Calculated properties

formula  space group  system  functional  remark  result  experiment
Cd3HgTe4  Pmm2  -  r²SCAN  -  formation energy -0.47 eV per atom  -
La3SnC  No. 107  -  LDA  doubtful: it includes the strain energy of another functional's geometry  formation energy -0.21 eV per atom  -
La3P2S  No. 71  -  r²SCAN  -  volume 27.1 Å³ per atom  -
Hf5C2Ge2Sn  R3m  -  PBEsol  -  volume 19.9 Å³ per atom  -
L12 NbIr3  -  +2% uniaxial strain along [110]  PBEsol  -  lowest optical phonon at the zone centre (negative if imaginary) 125.8 cm⁻¹  -
KAlS2  No. 122  -  rev-vdW-DF2  -  volume 24.7 Å³ per atom  -
Y3AlGeO8  No. 8  -  r2SCAN+rVV10  doubtful  hole mass (harmonic mean over directions) 2.519 m_e  -
CaAgGa3  No. 119  -  r²SCAN  -  volume 19.9 Å³ per atom  -
Pd5AgSi  No. 123  -  PET-OMat-S (machine-learned potential)  -  formation energy -0.35 eV per atom  -
TiSi3C4  No. 38  +1% biaxial strain in the (001) plane  mBEEF  -  energy relative to the unstrained cell 2.336 meV/atom; mean in-plane stress, positive in tension 3.528 GPa  -
TiMo3N4  P-3m1  -  HSE06  -  shear modulus (Hill average) 229.7 GPa; Young's modulus (Hill average) 571.4 GPa; elastic constant C11 633.3 GPa; elastic constant C12 239.7 GPa; elastic constant C13 202.4 GPa; elastic constant C33 802.3 GPa  -
SnSiC  P-3m1  -3% uniaxial strain along [1-100]  SevenNet-0 (machine-learned potential)  -  lowest optical phonon at the zone centre (negative if imaginary) 55.31 cm⁻¹  -
SiP  No. 166  -  r2SCAN+D3(BJ)  -  lattice constant a 3.516 Å; lattice constant c 22.62 Å; density 2.430 g/cm³; mean distance to the nearest neighbour 2.255 Å  SiP (Cmc21): density = 2.4 g/cm³ (powder)
Cs4TlBr5  I4  -  MACE-MPA-0 (machine-learned potential)  -  elastic constant C44 3.02 GPa; Poisson's ratio (Hill average) 0.288; longitudinal speed of sound in a polycrystal 1.999 km/s; transverse speed of sound in a polycrystal 1.091 km/s; elastic Debye temperature 99.74 K  -
CoGeN2  No. 194  -  WC  -  volume 10.2 Å³ per atom  -
CdHg2ZnTe3S  No. 6  -  MACE-MPA-0 (machine-learned potential)  -  bulk modulus 37 GPa  -
Fr2MnCl6  No. 225  -  r²SCAN  -  lattice constant a 10.47 Å; density 4.134 g/cm³; mean distance to the nearest neighbour 2.605 Å; mean distance from Cl to its nearest neighbour 2.288 Å  -
V5W3  No. 65  -  HSE06  -  calculated band gap 0.00 eV  -
LuScS2F2  No. 74  -  HSE06  -  calculated band gap 1.86 eV  -
AgMn2InTe4  No. 121  +0.75% biaxial strain in the (001) plane  DD-RSH-CAM  -  calculated smallest direct gap 2.104 eV; largest spin moment on one atom 4.728 μB  -
SrO2  C2/c  at 10 GPa  PBEsol  -  longest distance from O to its first shell of neighbours 1.473 Å; change in volume -15.78 %  -
YIrCoSi2  No. 119  -  PET-OMat-S (machine-learned potential)  -  elastic constant C44 99.02 GPa; Poisson's ratio (Hill average) 0.250; longitudinal speed of sound in a polycrystal 5.832 km/s; transverse speed of sound in a polycrystal 3.367 km/s; elastic Debye temperature 444.3 K  -
LiMgSeCl  No. 160  -  DD-PBE0  -  calculated band gap 5.04 eV  -
Nb7Pt  No. 139  on the lattice of V7Pt  HSE06  -  density of states within about 0.2 eV of the Fermi level 0.560 states/eV per atom  -